* CaNiIn2, (001) film, about 8 Å thick, with Cd for the outermost In: AM05 vacuum work function 3.4 eV
* VWPd4 in P4/mmm, (1 0 1) face, film thickness 10.6 Å: r²SCAN (remark: doubtful) vacuum work function 4.5 eV
* Ba5Sr4Mg in P4/mmm, (1 1 0) face, film thickness 6.1 Å: r²SCAN vacuum work function 2.4 eV
* Cs2TcBr6 in Fm-3m, (1 1 0) face, film thickness 7.4 Å: r2SCAN+SOC vacuum work function 5.5 eV
* LaAg3Sb2 in P-3m1, (10-10) face, film thickness 16.0 Å: r²SCAN (remark: doubtful) vacuum work function 4.2 eV
* Ti2TaNb8, (001) film, about 12 Å thick (on the ordered crystal's own axes), with Zr for the outermost Nb: BEEF-vdW vacuum work function 3.5 eV
* RuNi2Cu in P4/mmm, (1 1 0) face, film thickness 3.6 Å: BEEF-vdW vacuum work function 5.1 eV
* Sr3In4Al2 in C2/m, (010) surface, 9.7 Å film: HISS vacuum work function 3.7 eV
* La5NiTe2 in Pbam, (0 1 0) face, film thickness 18.8 Å: HSE vacuum work function 2.8 eV
* Mg2NiAg in Fm-3m, (1 1 0) face, film thickness 6.7 Å: HLE17 vacuum work function 4.3 eV
* Ti4TaRu in C2/m, (0 1 0) face, film thickness 8.9 Å: r²SCAN vacuum work function 4.5 eV
* NaO3 in Imm2, (010) surface, 13.5 Å film: HSE vacuum work function 5.8 eV